DFT results

* N on O's site in amorphous InGaZnO4 of low density (4.75 g/cm³), at an O site originally bonded to Zn at 1.95 Å, Zn at 2.00 Å, Zn at 2.05 Å, In at 2.06 Å: HSE06 hybrid DFT (remark: a learned potential made the glass; not checked against measurements, and a related check on crystals missed; the RPA puts such levels lower in energy; one site in one model) (+1/-1) transition level below the conduction band 0.76 eV